{"formula": "Ir(111) with one fcc-bound O atom per four top-layer Ir atoms (2×2 periodicity)", "case": "F atom (bonded to Ir of the surface) of intact adsorbed ClF3, adsorbed at an areal density of 0.98/nm²", "xc": "RPBE ΔSCF on r2SCAN+rVV10 geometries", "remark": "not checked against measurements; partly dissociated, with a bond stretched by over 18%; at best metastable, as a reacted form is lower", "core-level shift (CLS) of F 1s, after addition of the surface's pre-adsorption work function, with respect to F bonded to Cl and 1.71 Å from its heavy neighbour in the free ClF₃ molecule [eV]": -4.14}
{"formula": "dimerized Si(100) (2×1) with a monolayer of H, one on each dimer atom", "case": "F atom (in F4S, which has no bond to the surface; bonded to S; F-S 1.56 Å; one of 2 alike) of reacted SF6 (split into F4S (with no bond to the surface) and 2 × F (on Si)), adsorbed at an areal density of 0.85/nm²", "xc": "r2SCAN ΔSCF on r2SCAN+rVV10 geometries", "remark": "not checked against measurements; other products may be lower; less sure, as electrons probably drifted into a level that the hole pulls down", "chemical shift ΔEb of the fluorine 1s binding energy relative to fluorine bonded to sulfur in SF₆ vapour [eV]": -1.66, "core-hole screening part of the F 1s CLS relative to F bonded to S in an isolated SF₆ molecule [eV]": -1.81}
{"formula": "clean Cu(111)", "case": "F atom (bonded to 3 Cu of the surface; one of 2 alike) of reacted XeF2 (split into Xe (with no bond to the surface) and 2 × F (on Cu)), adsorbed at an areal density of 1.14/nm²", "xc": "RPBE ΔSCF on r2SCAN+rVV10 geometries", "remark": "not checked against measurements; other products may be lower", "F 1s binding energy plus the adsorbate-free surface's work function minus the 1s binding energy of F bonded to Xe in gaseous XeF₂ [eV]": -3.59}
{"formula": "clean Mo(110)", "case": "F atom (bonded to 3 Mo of the surface) of reacted CF2 (split into CF (on Mo) and F (on Mo)), adsorbed at an areal density of 0.89/nm²", "xc": "RPBE ΔSCF on r2SCAN+rVV10 geometries", "remark": "not checked against measurements; other products may be lower", "F 1s binding energy plus the adsorbate-free surface's work function minus the 1s binding energy of F bonded to C in gaseous CF₂ [eV]": -6.31}
{"formula": "clean C54-TiSi₂(001) slab", "case": "F atom (bonded to Ti of the surface; one of 2 alike) of reacted F2 (split into 2 × F (on Ti)), adsorbed at an areal density of 0.64/nm²", "xc": "PBEsol ΔSCF on r2SCAN+rVV10 geometries", "remark": "not checked against measurements; the thin slab distorts; the surface is metastable, as it has a lower form; other products may be lower", "ΔEB(F 1s) vs. F bonded to F in F₂(g), Φ of the adsorbate-free surface added [eV]": -9.15}
{"formula": "bare Ru(0001)", "case": "F atom (bonded to 3 Ru of the surface; one of 3 alike) of the adsorbed product of the step WF4* → WF3* + F* (earlier: WF6 dissociates at its bond to F, then the fragment gives F to the face), coverage 0.99 per nm²", "xc": "PBEsol ΔSCF on r2SCAN+rVV10 geometries", "remark": "not checked against measurements; the product may have lower forms", "F 1s binding energy plus the adsorbate-free surface's work function minus the 1s binding energy of F bonded to W in gaseous WF₆ [eV]": -4.86}
{"formula": "AlN(0001) with three NH₂ and one NH₃ per four outermost Al atoms, one on each", "case": "F atom (no bond to the surface; accepting 3 H bonds from N) of reacted hexafluorobutadiene (split into C4HF5 (with H from the slab, on N) and F (with no bond to the surface)), adsorbed at an areal density of 1.00/nm²", "xc": "r2SCAN ΔSCF on r2SCAN+rVV10 geometries", "remark": "not checked against measurements; the slab has an unscreened polarization field; other products may be lower", "F 1s XPS chemical shift with respect to the F atom of gas-phase C₄F₆ that is bound to C and lies 1.35 Å from its non-hydrogen neighbour [eV]": -7.40, "initial-state part of the F 1s shift (relative to F bonded to C in gaseous C4F6, 1.35 Å from its heavy neighbour) [eV]": -5.74, "final-state (screening) part of the F 1s shift (relative to F bonded to C in gaseous C4F6, 1.35 Å from its heavy neighbour) [eV]": -1.66}
{"formula": "bare RuAl(110)", "case": "F atom (in CF; bonded to C) of reacted CF3 (split into CF (on Ru) and 2 × F (on Al and Ru)), coverage 1.00 per nm²", "xc": "RPBE ΔSCF on r2SCAN+rVV10 geometries", "remark": "not checked against measurements; other products may be lower", "F 1s binding energy plus the adsorbate-free surface's work function minus the 1s binding energy of F bonded to H in gaseous HF [eV]": -1.99}
{"formula": "Al₂O₃ (amorphous, 7.2 surface OH per nm²)", "case": "F atom (bonded to Ta, and to Al of the surface) of intact adsorbed TaF5, adsorbed at an areal density of 0.90/nm²", "xc": "HSE06 ΔSCF on r2SCAN+rVV10 geometries", "remark": "not checked against measurements; one small patch, and a learned potential made the glass; the surface is metastable, as it has a lower form; a bond of the surface opens", "F 1s XPS chemical shift with respect to the F atom of gas-phase TaF₅ that is bound to Ta and lies 1.88 Å from its non-hydrogen neighbour [eV]": -2.38}
{"formula": "bare CoSi2(111), ending in a Si-Co-Si trilayer", "case": "F atom (bonded to Si of the surface; one of 3 alike) of reacted SF4 (split into FS (on Co and Si) and 3 × F (on Si)), coverage 0.91 per nm²", "xc": "RPBE ΔSCF on r2SCAN+rVV10 geometries", "remark": "not checked against measurements; other products may be lower", "F 1s core-electron binding energy (CEBE) shift, with the work function of the surface without adsorbate added, vs. the mean CEBE of the inequivalent F atoms attached to S in an isolated SF₄ molecule [eV]": -3.84}
{"formula": "pristine NiAl(110)", "case": "F atom (bonded to 2 Al of the surface) of reacted WF6 (split into F5W (on Al and Ni) and F (on Al)), adsorbed at an areal density of 1.08/nm²", "xc": "r2SCAN ΔSCF on r2SCAN+rVV10 geometries", "remark": "not checked against measurements; other products may be lower", "F 1s binding energy plus the adsorbate-free surface's work function minus the 1s binding energy of F bonded to W in gaseous WF₆ [eV]": -3.66, "initial-state contribution to the F 1s core-level shift relative to F bonded to W in gas-phase WF₆, with the work function of the adsorbate-free surface added [eV]": -1.05, "core-hole screening part of the F 1s CLS relative to F bonded to W in an isolated WF₆ molecule, with the pre-adsorption surface work function added to the binding energy [eV]": -2.61}
{"formula": "amorphous SiO2 with 4.1 Si-CH3 per nm²", "case": "F atom (in C4F5; bonded to C; F-C 1.36 Å; one of 4 alike) of reacted hexafluorobutadiene (split into C5H3F5 (with CH3 from the slab, with no bond to the surface) and F (on Si)), coverage 0.69 per nm²", "xc": "HSE06 ΔSCF on r2SCAN+rVV10 geometries", "remark": "not checked against measurements; one small patch, and a learned potential made the glass; other products may be lower", "F 1s XPS chemical shift with respect to the F atom of gas-phase C₄F₆ that is bound to C and lies 1.31 Å from its non-hydrogen neighbour [eV]": -2.63}
{"formula": "clean Rh(111)", "case": "F atom (in F5Mo; bonded to Mo, and to Rh of the surface; F-Mo 1.94 Å, F-surface Rh 2.27 Å; one of 2 alike) of the adsorbed product of the step MoF6 → MoF5* + F*, adsorbed at an areal density of 1.01/nm²", "xc": "RPBE ΔSCF on r2SCAN+rVV10 geometries", "remark": "not checked against measurements; the product may have lower forms", "F 1s binding energy plus the adsorbate-free surface's work function minus the 1s binding energy of F bonded to Mo in gaseous MoF₆ [eV]": -4.17}
{"formula": "ZnGaInO₄", "sg": "P2/m", "case": "complex of fluorine in an interstitial position and fluorine in an interstitial position (Fᵢ–Fᵢ), Ga and Zn ordered in rows, charge -2, on the O site with 2 Ga at 1.90 Å and 2 Zn at 1.99 to 2.34 Å, atom: F with 2 Ga at 1.91 to 1.96 Å, 1 Zn at 2.23 Å and 3 O at 2.41 to 2.46 Å, part of the defect", "xc": "PBEsol ΔSCF on r2SCAN geometries", "remark": "such values missed their lab check, which had only other elements", "F 1s core-level binding energy shift relative to substitutional F on the O site in charge state +1 [eV]": -1.70}
{"formula": "bare monoclinic HfO2(-111)", "case": "F atom (in F5Mo; bonded to Mo; one of 2 alike) of the adsorbed product of the step MoF6 → MoF5* + F*, coverage 0.76 per nm²", "xc": "PBEsol ΔSCF on r2SCAN+rVV10 geometries", "remark": "not checked against measurements; the product may have lower forms", "chemical shift ΔEb of the fluorine 1s binding energy relative to fluorine bonded to molybdenum in MoF₆ vapour [eV]": -3.20}
{"formula": "4H-SiC", "case": "fluorine in an interstitial position (Fᵢ), 4H polytype, charge -1, atom: F with 3 Si at 1.87 Å and 6 C at 2.26 to 2.29 Å, part of the defect", "xc": "PBEsol ΔSCF on r2SCAN geometries", "remark": "such values missed their lab check, which had only other elements", "F 1s core-level binding energy shift relative to substitutional F on the C site in charge state +1 [eV]": -2.53}
{"formula": "Si₂N₂O", "sg": "Cmc2₁", "case": "complex of fluorine on the oxygen site and an oxygen-site vacancy (FO–VO), charge -1, atom: F with 1 Si at 1.77 Å, part of the defect", "xc": "r2SCAN ΔSCF", "remark": "such values missed their lab check, which had only other elements", "F 1s core-level binding energy shift relative to substitutional F on the O site in charge state +1 [eV]": -5.85, "initial-state F 1s binding-energy shift with respect to the F_O defect with charge +1 [eV]": -5.43, "final-state relaxation contribution to the F 1s BE shift (reference: F on the O sublattice at charge +1) [eV]": -0.42}
{"formula": "hydroxylated m-ZrO₂(1̄11) slab with 4.5 bridge-bonded OH per nm² of surface", "case": "F atom (in C5HF6O2; bonded to C; one of 6 alike) of reacted hexafluoroacetylacetone (enol) (split into C5HF6O2 (on Zr) and H (on O)), adsorbed at an areal density of 0.75/nm²", "xc": "PBEsol ΔSCF on r2SCAN+rVV10 geometries", "remark": "not checked against measurements; other products may be lower", "ΔBE(F 1s) relative to F in gas-phase hfacH with F–C bond length 1.34 Å [eV]": -1.19}
{"formula": "clean β-Si₃N₄(0001) slab", "case": "F atom (in F4W; bonded to W, and to Si of the surface) of reacted WF6 (split into F4W (on N and Si) and 2 × F (on Si)), adsorbed at an areal density of 0.67/nm²", "xc": "PBEsol ΔSCF on r2SCAN+rVV10 geometries", "remark": "not checked against measurements; the surface is metastable, as it has a lower form; other products may be lower", "chemical shift ΔEb of the fluorine 1s binding energy relative to fluorine bonded to tungsten in WF₆ vapour [eV]": -0.05}
{"formula": "wurtzite ZnO", "sg": "P63mc", "case": "F on O's site next to Mg on Zn's site, charge +1, atom: F with 1 Mg at 1.97 Å and 3 Zn at 2.21 to 2.27 Å, part of the defect", "xc": "r2SCAN ΔSCF", "remark": "such values missed their lab check, which had only other elements", "F 1s core-level binding energy shift relative to substitutional F on the O site in charge state +1 [eV]": 0.37, "initial-state F 1s binding-energy shift with respect to the F_O defect with charge +1 [eV]": 0.06, "final-state relaxation contribution to the F 1s BE shift (reference: F on the O sublattice at charge +1) [eV]": 0.31}
{"formula": "MgO", "case": "complex of fluorine on the oxygen site and an oxygen-site vacancy (FO–VO), charge +1, atom: F with 6 Mg at 2.16 to 2.25 Å, part of the defect", "xc": "PBEsol ΔSCF on r2SCAN geometries", "remark": "such values missed their lab check, which had only other elements", "F 1s core-level binding energy shift relative to substitutional F on the O site in charge state +1 [eV]": -0.24}